Calculated properties

CaAg3Ga2 (P6/mmm), neutral N interstitial, 36-atom cell; r2SCAN; greatest distance moved by any host atom 0.310 Å
Mg2Cd6TeSSe6 (P1); AM05; average electron effective mass 0.11 m₀
Y2Cu4AlGe3 (P-4m2); HSE06; near-Fermi-level density of states (DOS, window half-width ≈ 0.4 eV) 0.267 states/eV per atom
Pd8As2P(100) surface (C2/m), 13.5-Å-thick slab; PBEsol; specific surface energy 1.28 J/m2
BaZrP2 (R-3m); r2SCAN; unit-cell edge length a 3.993 Å; cell length c 21.73 Å
HfWN (P3m1); r²SCAN+SOC; near-Fermi-level density of states (DOS, window half-width ≈ 0.4 eV) 0.366 states/eV per atom
Co4Al3Ge (Pmmm), Rh replacing Co (Rh_Co) (next to 8 Al), 1/16 substitution; HSE06 (remark: doubtful: it includes the strain energy of another functional's geometry); energy of substitution -1.79 eV
Ba2TaO4 (I4/mmm), neutral Ta vacancy, 35-atom cell; PBEsol; average outward displacement of the defect's nearest neighbors 0.233 Å; greatest distance moved by any host atom 0.399 Å
Y7CoI12 (R-3); PBEsol; ΔE_f -1.43 eV atom⁻¹
LiBa2CuP2 (P-6m2); PBEsol; second-order elastic constant C33 90.02 GPa; second-order elastic constant C44 35.80 GPa; ν_VRH 0.228; polycrystalline longitudinal elastic wave velocity v_l 4.575 km s⁻¹; transverse sound velocity v_t of the polycrystalline aggregate 2.716 km s⁻¹; Θ_D (elastic) 313.1 K
GaAl4P4As (Imm2), (100) surface, 5.8 Å film; N12-SX; IP 5.82 eV
tiemannite (mercury selenide), Sn replacing Se (Sn_Se), 25% Sn doping; r2SCAN (remark: doubtful: the moment doesn't fit the electron count, so bands are partly filled on this k-mesh); calculated highest occupied to lowest unoccupied eigenvalue gap 0.000 eV
MnGaGe (P4/nmm), Re replacing Ga (Re_Ga), 1/8 substitution; MACE-MPA-0 (machine-learned potential); energy of substitution 0.99 eV
MgSc5Se6 (C2/m), neutral interstitial Se (Se_i), relative to the pure elements, supercell of 36 atoms; r²SCAN+rVV10; E_form 2.21 eV
defect chalcopyrite HgAl2S4; HSE06; calculated largest energy gap near the Fermi level 3.132 eV; calculated highest occupied to lowest unoccupied eigenvalue gap 3.132 eV
NiAs-type IrSb(11-20) surface, 10.0-Å-thick slab; PBEsol; workfunction 4.93 eV